Calculated properties

tin telluride (Sn5Te) (space group No. 12) by DFT-r2SCAN -> mean distance from the Sn site to its 10 nearest neighbours 3.381 Å
Ga6NP4As (space group P3m1) by PET-OMAD-S (machine-learned potential) -> formation energy -0.3 eV per atom